silicon carbide (#61), (210) surface plane by r²SCAN => surface formation energy 2.79 J/m²; vs experimental value: SiC (phase not stated): mean surface energy 2.8 J/m² (ceramic)
Li<sub>3</sub>CrF<sub>6</sub> (#14) by harmonic phonons (r2SCAN+U, with PBEsol+U's Born charges) => lowest q = 0 optical phonon wavenumber at the r2SCAN+U level (negative for an unstable mode) 80 cm^-1, r2SCAN+U maximum zone-center phonon frequency without the nonanalytic correction 596 cm^-1, lowest phonon frequency at cell-doubling wave vectors (r2SCAN+U, negative if imaginary) 47 cm^-1, lowest phonon frequency ω<sub>min</sub> in r2SCAN+U (negative if imaginary, otherwise set to 0) 0 cm^-1, upper limit of the r²SCAN+U phonon spectrum 670 cm^-1, centroid of the r2SCAN+U phonon DOS 317 cm^-1